Simulation summary

triclinic TlPbFe2I8 (space group P1)
functional: r²SCAN+U+rVV10
first-neighbor distance r(Fe–I): 2.54 angstrom
first-neighbor distance r(Pb–I): 3.12 angstrom
first-neighbor distance r(Tl–I): 3.37 angstrom

monoclinic RbAuGeSe3 (space group C2/m)
functional: r²SCAN+rVV10
electron effective mass along b: 0.26 m₀
electron effective mass along a direction 9° from [100]: 0.47 m₀
effective electron mass at 9° to the ab-plane normal: 1.9 m₀

Mg14CdZnO16 (space group P4/mmm)
functional: r²SCAN
elastic stiffness C11: 294 GPa
elastic stiffness C12: 102 GPa
elastic stiffness C13: 102 GPa
elastic stiffness C33: 293 GPa
elastic stiffness C44: 138 GPa
elastic stiffness C66: 139 GPa

orthorhombic CaRu2GaC (space group Cmcm)
functional: r²SCAN
magnitude of the Ru quadrupole coupling constant: 47.0 MHz
highest-frequency Ru NQR line: 13.3 MHz
zz component of the Ga electric-field-gradient tensor in its principal axis system: 6.70 ×10²¹ V/m²
η of the EFG at Ga: 0.12
magnitude of the Ga quadrupole coupling constant: 27.7 MHz
highest-frequency Ga NQR line: 13.9 MHz

monoclinic Sc8Ni2Ir (space group C2/m)
functional: r²SCAN
Sc-3d N(EF) per eV per Sc atom: 0.71
Ni-3d N(EF) per eV per Ni atom: 0.31
Ir-5d N(EF) per eV per Ir atom: 0.079

CoWTeO6 (space group P21212)
functional: r²SCAN+U+rVV10
mean Bader basin volume V_Bader of Co: 9.6 Å^3
mean Bader basin volume V_Bader of W: 10.3 Å^3
mean Bader basin volume V_Bader of Te: 15.0 Å^3
mean Bader basin volume V_Bader of O: 13.4 Å^3

V3O4F2 (space group P1)
functional: r²SCAN+U
electron band mass: 2.70 m₀

monoclinic AgSbSe2 (space group C2/c)
functional: r²SCAN+rVV10
zz component of the Sb electric-field-gradient tensor in its principal axis system: -14.8 ×10²¹ V/m²
η of the EFG at Sb: 0.29
magnitude of the Sb quadrupole coupling constant: 195 MHz
highest-frequency Sb NQR line: 57.4 MHz